DFT results

When the Co3Ni2Pd (110) surface (P4/mmm) (5.3 Å thick) is calculated with r2SCAN, the magnetic moment per atom is 1.33 μ_B/atom.
We ran LDA on a film, in (11-20) orientation, of GeHgS (roughly 9 angstroms thick) and found that its electron affinity (EA) is 4.49 eV.
We ran r2SCAN+D3(BJ)-ATM on the (11-20) surface of Zr3MoAl2N2 (P3m1) (4.8 Å film) and found that its D(E) averaged from about 0.2 eV below to about 0.2 eV above EF is 0.526 states/eV per atom.
We ran PBEsol on a Mo-for-Mn substitution (Mo_Mn) in CoMnSnTi (F-43m) (1 out of 8) and found that its D(E) averaged from about 0.4 eV below to about 0.4 eV above EF is 0.930 states/eV per atom.
When a Ni-for-Al substitution (Ni_Al) in C11b AlCr2 (20% Ni-doped) is calculated with HISS, the D(E) averaged from about 0.4 eV below to about 0.4 eV above EF is 0.413 states/eV per atom.
We ran PBEsol on a Sn-for-vanadium substitution (Sn_V) in trivanadium tetrasulfide (P63/m) (1 out of 12) and found that its substitution energy is 3.99 eV.
We ran rVV10 on a neutral Se-on-W antisite (site 1 of 3) in W3MoSeTe7 (P3m1) (36-atom cell, from the pure elements) and found that its ΔEf is 2.47 eV.
We ran vdW-DF-cx on the HfSe4Ti (110) surface (Imma) (7.7 Å thick) (remark: doubtful: the gap is so narrow that the bands may be crossed or inverted) and found that its theoretical band-gap energy is 0.11 eV.
We ran PBEsol on a neutral vacant Tl site (Va_Tl) (site 1 of 2) in I6KScTl2 (R3) (30-atom simulation cell) (remark: doubtful: the moment doesn't fit the electron count, so bands are partly filled on this k-mesh) and found that its total spin moment per cell is 0.556 μ_B and its highest spin magnetic moment among all atomic sites is 0.084 μ_B.
We ran MACE-MPA-0 (machine-learned potential) on the NaSSeY (11-20) surface (R3m) (6.0 Å thick) and found that its surface energy γ is 0.81 J/m².
We ran BEEF-vdW on a neutral Y vacancy in Y2Ni4AuAs3 (P-4m2) (30-atom cell) and found that its D(E) averaged from about 0.4 eV below to about 0.4 eV above EF is 0.625 states/eV per atom.
When the aluminum antimonide (010) surface (Cm) (9.6 Å thick) is calculated with PBEsol, the average nearest-neighbor distance ⟨dNN⟩ is 2.695 Å, the distance between the top and bottom atomic planes of the slab is 10.30 Å and the minimum interatomic distance is 2.600 Å.